Within r2SCAN with HSE06 band edges, a P vacancy in ZnIn2SnP4 (space group I-42m) is found to have a (0/+1) CTL above the VBM of 0.75 eV, a (0/+1) CTL below the CBM of 0.71 eV, a (-1/0) CTL above the VBM of 0.86 eV and a (-1/0) CTL below the CBM of 0.60 eV.